First-principles data

MoPdGe (P4/nmm, tetragonal) / PW91 / formation energy: -0.08 eV/atom
ScPb2TaO6 (P4/mmm), started as Pmmm / PBEsol / formation energy: -2.37 eV/atom
GeSn4 (R-3m, rhombohedral) / PBEsol / formation energy: 0.03 eV/atom
SnGeTe2 (C2, monoclinic) / SCAN (remark: doubtful: it includes the strain energy of another functional's geometry) / formation energy: -0.10 eV/atom
Pb2SSe (P4/mmm, tetragonal) / PBE / formation energy: -0.55 eV/atom
Hf2Si3C4Ge (R3m, rhombohedral) / rev-vdW-DF2 / formation energy: -0.07 eV/atom
TaNb (R-3m, rhombohedral) / LDA (remark: doubtful: it includes the strain energy of another functional's geometry) / formation energy: 0.36 eV/atom
ReSSe (P63mc, hexagonal) / r2SCAN (remark: doubtful: it includes the strain energy of another functional's geometry) / formation energy: -0.20 eV/atom